Computed values

compound & symmetry & theory & mean imaginary part of the interband dielectric function from 800 to 2500 nm \\
\hline
Mg1 Pd4 & I4/m, no. 87 & r2SCAN & 51 \\
Ni1 Si1 & Pmmn, no. 59 & r2SCAN & 21 \\
Sc5Sn2Ge2 & Cmce & r2SCAN & 28 \\
CuPdSe & C2/m & r2SCAN & 24 \\
Hf3 In1 Tc2 & P4/mmm, no. 123 & r2SCAN & 18 \\
Y2GeSi & Amm2 & r2SCAN & 17 \\
Hf3 Mg1 N4 & Pm-3m, no. 221 & r2SCAN & 0.36 \\
Ti10GaSb6 & P-31m & r2SCAN & 39 \\